First-principles data

Q: What does GGA-PBE give for AgNiAl3 in R3m?
A: The calculated band gap is 0.0 eV.

Task: estimate the MACE-MPA-0 (machine-learned potential) result for PtNiAu2 in P2/m, monoclinic.
Answer: shear modulus (Hill average) 42.50 GPa, Young's modulus (Hill average) 117.8 GPa, Poisson's ratio (Hill average) 0.386, longitudinal speed of sound in a polycrystal 3.663 km/s, transverse speed of sound in a polycrystal 1.579 km/s and elastic Debye temperature 211.8 K

Task: estimate the GGA-PBE result for MnFe2CoNi2 in P2/m.
Answer: volume 12 Å³ per atom

Task: estimate the SevenNet-l3i5 (machine-learned potential) result for CuGaSiO4 in Cc, monoclinic (biaxial ε∥ = +1%, (001) plane) (remark: doubtful: it relaxed to a cell whose proportions differ from the given one's by over 8%).
Answer: volume 12 Å³ per atom

Task: estimate the SCAN result for Ba2PbSnO6 in Fm-3m, cubic (P = 6 GPa).
Answer: calculated band gap 0.2 eV

Task: estimate the GGA-PBEsol result for cubic perovskite lead hafnate.
Answer: lattice constant a 4.107 Å, density 10.39 g/cm³, mean distance to the nearest neighbour 2.224 Å, shortest distance from O to its first shell of neighbours 2.054 Å and longest distance from O to its first shell of neighbours 2.054 Å

Task: estimate the LDA result for ordered W0.375Mo0.625N in Pmm2, orthorhombic (Pmm2 atomic arrangement with 56% mixed pairs).
Answer: energy of formation -0.7 eV per atom

Q: What does AM05 give for B2NAs in Pm, monoclinic?
A: The density of states within about 0.4 eV of the Fermi level is 0.123 states/eV per atom.